Simulation summary

Task: estimate the mBEEF result for a 2D form of ordered Ga2S1.5Te1.5 in Cm (1 ML) (remark: doubtful).
Answer: work function 5.12 eV